Simulation summary

## Ba-Cd-In compound Ba$_3$CdIn$_2$ (#164)
DFT-r2SCAN results
width of the photon-energy range with indefinite permittivity: 0.00 eV
CIELAB chroma C*$_{ab}$: 3
CIE 1976 lightness (L*): 84
a* value: -2
CIELAB b*: 2
minimum principal-axis plasma energy ħω_p,min: 3.74 eV

## NaCdSb (sodium cadmium antimonide) (#62), temperature: 300, doping: 20
DFT-r2SCAN results
conductivity effective mass at an electron concentration of 10²⁰ cm⁻³ and 300 K: 0.20 m_e
Fermi surface complexity factor at 300 K for an electron concentration of 10²⁰ cm⁻³: 2.5
maximum n-type power factor along the best axis at 300 K (τ = 10 fs): 9.0 μW/(cm K²)
p-type conductivity mass at 300 K and a doping level of 10²⁰ cm⁻³: 0.61 m_e
N$_v$*K* for holes (p = 10²⁰ cm⁻³, T = 300 K): 1.4
peak thermoelectric power factor (PF) for holes along the most favourable axis at 300 K with a constant relaxation time of 10 fs: 4.7 μW/(cm K²)